{"formula": "Pb3Ca7O2", "sg": "Cmmm", "case": "(010) surface plane", "xc": "r2SCAN meta-GGA", "r2SCAN energy change on adsorption of NH3 without dissociation [eV]": -0.84}
{"formula": "ScO", "sg": "Pmmn", "case": "(031) surface", "xc": "r2SCAN meta-GGA", "r2SCAN energy change on adsorption of NH3 without dissociation [eV]": -1.11}
{"formula": "DyS", "sg": "Fm-3m", "case": "(100) surface", "xc": "r2SCAN meta-GGA", "r2SCAN energy change on adsorption of NH3 without dissociation [eV]": -0.83}
{"formula": "LaGe", "sg": "Pnma", "case": "(001) surface", "xc": "r2SCAN meta-GGA", "r2SCAN energy change on adsorption of NH3 without dissociation [eV]": -0.82}
{"formula": "TiPrN2", "sg": "R-3m", "case": "(10-14) surface plane", "xc": "r2SCAN meta-GGA", "r2SCAN energy change on adsorption of NH3 without dissociation [eV]": -0.71}
{"formula": "Pt2Mo-type MoNi2", "sg": "Immm", "case": "(110) surface", "xc": "r2SCAN meta-GGA", "r2SCAN energy change on adsorption of NH3 without dissociation [eV]": -1.23}
{"formula": "InMo3Te3", "sg": "P63/m", "case": "(10-10) surface", "xc": "r2SCAN meta-GGA", "r2SCAN energy change on adsorption of NH3 without dissociation [eV]": -0.39}
{"formula": "B33 NiHf", "sg": "Cmcm", "case": "(010) surface plane", "xc": "r2SCAN meta-GGA", "r2SCAN energy change on adsorption of NH3 without dissociation [eV]": -1.10}
{"formula": "rock-salt HoP", "case": "(100) surface plane", "xc": "r2SCAN meta-GGA", "r2SCAN energy change on adsorption of NH3 without dissociation [eV]": -0.87}
{"formula": "Bi5In4Ba5", "sg": "P4nc", "case": "(001) surface plane", "xc": "r2SCAN meta-GGA", "r2SCAN energy change on adsorption of NH3 without dissociation [eV]": -0.56}
{"formula": "ZrSc3O", "sg": "Cm", "case": "(100) surface plane", "xc": "r2SCAN meta-GGA", "r2SCAN energy change on adsorption of NH3 without dissociation [eV]": -1.05}
{"formula": "perovskite NiKF3", "sg": "Pm-3m", "case": "(310) surface plane", "xc": "r2SCAN meta-GGA", "r2SCAN energy change on adsorption of NH3 without dissociation [eV]": -1.16}
{"formula": "La4Sb3S", "sg": "P2/c", "case": "(10-1) surface plane", "xc": "r2SCAN meta-GGA", "r2SCAN energy change on adsorption of NH3 without dissociation [eV]": -0.86}
{"formula": "CdPb2O2Br2", "sg": "C2/m", "case": "(010) surface plane", "xc": "r2SCAN meta-GGA", "r2SCAN energy change on adsorption of NH3 without dissociation [eV]": -0.73}
{"formula": "Dy6TlS4", "sg": "Cmcm", "case": "(130) surface plane", "xc": "r2SCAN meta-GGA", "r2SCAN energy change on adsorption of NH3 without dissociation [eV]": -1.02}
{"formula": "Ca2Ag12Ga5", "sg": "R-3m", "case": "(11-20) surface", "xc": "r2SCAN meta-GGA", "r2SCAN energy change on adsorption of NH3 without dissociation [eV]": -0.97}
{"formula": "Ga6Cu3Co", "sg": "P3m1", "case": "(10-12) surface plane", "xc": "r2SCAN meta-GGA", "r2SCAN energy change on adsorption of NH3 without dissociation [eV]": -0.89}
{"formula": "MnSmSi", "sg": "P4/nmm", "case": "(001) surface plane", "xc": "r2SCAN meta-GGA", "r2SCAN energy change on adsorption of NH3 without dissociation [eV]": -0.82}
{"formula": "Ga3BaLi2", "sg": "Cmcm", "case": "(110) surface plane", "xc": "r2SCAN meta-GGA", "r2SCAN energy change on adsorption of NH3 without dissociation [eV]": -0.53}
{"formula": "TlHg2Sr3", "sg": "Cmmm", "case": "(010) surface plane", "xc": "r2SCAN meta-GGA", "r2SCAN energy change on adsorption of NH3 without dissociation [eV]": -0.70}
{"formula": "Sc2InTe", "sg": "P63/mmc", "case": "(10-10) surface", "xc": "r2SCAN meta-GGA", "r2SCAN energy change on adsorption of NH3 without dissociation [eV]": -1.14}
{"formula": "Hg2SeS", "sg": "P-4m2", "case": "(110) surface", "xc": "r2SCAN meta-GGA", "r2SCAN energy change on adsorption of NH3 without dissociation [eV]": -0.41}
{"formula": "AlAg2Sr2", "sg": "Fdd2", "case": "(111) surface plane", "xc": "r2SCAN meta-GGA", "r2SCAN energy change on adsorption of NH3 without dissociation [eV]": -0.77}
{"formula": "SnCoAs", "sg": "P21/c", "case": "(100) surface plane", "xc": "r2SCAN meta-GGA", "r2SCAN energy change on adsorption of NH3 without dissociation [eV]": -0.45}